First-principles data

PBEsol predicts that the (110) surface of cubic BAs in F-43m (10.2 Å film) has a calculated band-gap energy of 0.35 eV. As measured, BAs (cubic, F-43m) has a band gap of 2.1 eV (single crystal, (110) face, approximate, interior of cleaved surface, p-type, possible tip-induced band bending, scanning tunnelling spectroscopy).
PBEsol gives the (11-20) face of trigonal ZnCd2S2Se in P3m1 (8.3 Å thick film) an ionization potential (IP) of 5.90 eV.
PBEsol predicts that a Si_Sb center in gray antimony (Sb) (sublattice concentration 1/32) has an average DOS within approximately ±0.4 eV of the Fermi level of 0.278 states/eV per atom.
PBEsol predicts that the (10-11) face of Te-I (9.5 Å thick film) has a specific surface energy of 0.25 J/m^2.
LDA gives a 2D sheet of Hf2Se3S an ionization potential (IP) of 5.91 eV.
LDA gives the (100) face of orthorhombic MoGeSi in Pmn2_1 (10.1 Å thick film) a calculated band-gap energy of 0.00 eV.
r2SCAN predicts that a neutral V_Hf center in hexagonal NbHfCN in P-6m2 (32-atom simulation cell, with respect to the elemental phases) (remark: doubtful: it includes the strain energy of another functional's geometry) has an E_form of 4.97 eV.
SCAN predicts that a neutral Ga_Al center in tetragonal Al2GaInSb4 in I-42m (32-atom simulation cell, with respect to the elemental phases) (remark: doubtful: it includes the strain energy of another functional's geometry) has an E_form of 0.16 eV.
r2SCAN+rVV10 gives the (110) surface of zinc-blende InSb in F-43m (9.4 Å film) a calculated band-gap energy of 0.94 eV. When bulk InSb (zincblende, F-43m) is measured, the band gap is 0.17 eV (300 K).
PBEsol gives orthorhombic Co2Pd4Si3 in Amm2 a ΔE_f of -0.62 eV per atom.
PBE+D3 predicts that the (010) face of orthorhombic Al3Zn2 in Immm (7.1 Å thick film) has a specific surface energy of 1.22 J/m^2.
PW91 gives the (100) face of monoclinic PtPdNa4As4 in C2/m (13.6 Å thick film) an average DOS within approximately ±0.2 eV of the Fermi level of 0.121 states/eV per atom.